1. LiCu3 [Pm-3m], (221) surface: r²SCAN surface energy 1.38 J/m^2